Calculated properties

EAM (force field) gives FePd$_{2}$Ni$_{5}$ [I4/mmm] a bulk modulus B of 148 GPa.

PET-OMat-S (machine-learned potential) predicts that Mg4TeSeS10 [P-1] has a bulk modulus B of 38 GPa.

HISS gives Ba$_{3}$InO [Pm$\bar{3}$m] a bulk modulus B of 36 GPa.

PET-OMat-S (machine-learned potential) predicts that SrFe$_{2}$NAs [Cmcm] has a bulk modulus B of 99 GPa.